Computed values

formula; space group; system; functional; remark; result
hafnium carbide; Fm-3m; Zn(Hf); optB86b-vdW on r2SCAN geometries; not checked against measurements; dissolution energy of Zn with elemental bulk Zn and Hf as reference states 6.54 eV
zirconium; P6_3/mmc; Ge(Zr); optB86b-vdW on r2SCAN geometries; not checked against measurements; heat of solution of Ge from bulk germanium -1.18 eV
IrO2; P42/mnm; Ge on Ir's site; PBEsol on r2SCAN geometries; not checked against measurements; dissolution energy of Ge with elemental bulk Ge and Ir as reference states -2.22 eV
tantalum hemicarbide; P-3m1; La(Ta), chemical-potential range limited by precipitation of the pure elements or by vacancies forming spontaneously, without other compounds as competing phases; PBEsol on r2SCAN geometries; not checked against measurements; "solution energy of La under Ta-rich conditions, relative to bulk La 4.43 eV; solution energy of La under C-rich conditions, relative to bulk La 3.43 eV"
titanium silicon carbide; P6_3/mmc; Ir(C); DFT (r2SCAN); not checked against measurements; heat of solution of iridium (references: bulk Ir, diamond-phase carbon) 5.28 eV
Ga interstitial in a-Y2O3; -; q = 0, average of the lowest-energy sites of the cells; PBEsol on r2SCAN geometries; "not checked against measurements; a learned potential made the glass; the glass settled further in some cells"; "insertion energy relative to bulk Ga 1.24 eV; incorporation energy relative to an isolated Ga atom -1.83 eV"
IrAl; Pm-3m; Hf on Al's site; PBEsol on r2SCAN geometries; not checked against measurements; dissolution energy of Hf with elemental bulk Hf and Al as reference states 0.64 eV
Ti2AlN; P6_3/mmc; Mg(Ti); DFT (r2SCAN); not checked against measurements; dissolution energy of Mg with elemental bulk Mg and Ti as reference states 1.96 eV
rhodium aluminide; Pm-3m; Ag(Rh); RPBE on r2SCAN geometries; not checked against measurements; dissolution energy of Ag with elemental bulk Ag and Rh as reference states 2.74 eV
TaN; P-6m2; Au on Ta's site; optB86b-vdW on r2SCAN geometries; not checked against measurements; dissolution energy of Au with elemental bulk Au and Ta as reference states 5.59 eV
ditungsten carbide; P-31m; Ge(C), lowest-energy inequivalent site; optB86b-vdW on r2SCAN geometries; not checked against measurements; heat of solution of germanium (references: bulk Ge, diamond-phase carbon) 4.65 eV
MoC; P-6m2; Cd on C's site; DFT (r2SCAN); not checked against measurements; heat of solution of cadmium (references: bulk Cd, diamond-phase carbon) 9.75 eV
an extra Li atom in amorphous NbN; -; relaxed from the largest voids, mean over sites; RPBE on r2SCAN geometries; "not checked against measurements; a learned potential made the glass"; insertion energy relative to bulk Li -0.56 eV
vitreous GeO2; -; one N2 molecule, lowest-energy interstitial site of one cell, centre 3.22 Å from the nearest pristine host atom, shortest contact with the host N···O 3.02 Å; rev-vdW-DF2 on r2SCAN+rVV10 geometries; "not checked against measurements; a learned potential made the glass"; binding energy of the dissolved species in the host (free gas as zero, negative if bound) -0.29 eV
Ag interstitial in a-InGaZnO4; -; charge state +1, EF at midgap, averaged over the lowest-energy site of each cell; DD-PBE0 on r2SCAN geometries; "not checked against measurements; a learned potential made the glass"; incorporation energy relative to an isolated Ag atom -2.42 eV
K interstitial in a-HfSiO4; -; charge state +1, EF at midgap, averaged over the lowest-energy site of each cell; PBEsol on r2SCAN geometries; "not checked against measurements; a learned potential made the glass; the glass settled further in some cells"; "insertion energy relative to bulk K -2.81 eV; incorporation energy relative to an isolated K atom -3.74 eV"